Calculated properties

[r²SCAN+rVV10] (0001) slab in vacuum with 6 cation layers cleaved from bulk wurtzite ZnO (space group P6_3mc), 2×2 cell, with 1 × (O²⁻ added on the positive face and O²⁻ taken off on the negative face) per 36 Å² cell (remark: not checked against measurements): mean bond length of oxygen with 3 cation neighbours on the positively polarised face = 1.98 angstrom, ⟨q_Bader⟩ of O_3c at the positive polar surface = -1.18 e, mean bond length of oxygen with 4 cation neighbours on the positively polarised face = 1.99 angstrom, ⟨q_Bader⟩ of O_4c at the positive polar surface = -1.26 e
[r²SCAN+rVV10] Pmn21-HfO2 (polar orthorhombic) as a freestanding (011) slab 5 cation layers thick, indexed on a 3.4 × 5.1 × 3.8 Å cell, with 2 × (O replaced by 2 F) on each face per 43 Å² cell, faces named by its polarization as cut (remark: not checked against measurements; the film left that phase as it relaxed, and what it became depends on the search): mean cation–O bond length for 3-coordinate O on the negatively polarized surface = 2.11 angstrom, mean Bader charge qB of oxygen with 3 cation neighbours at the negatively polarised face = -1.29 e, mean cation–O bond length for 4-coordinate O on the negatively polarized surface = 2.19 angstrom, mean Bader charge qB of oxygen with 4 cation neighbours at the negatively polarised face = -1.34 e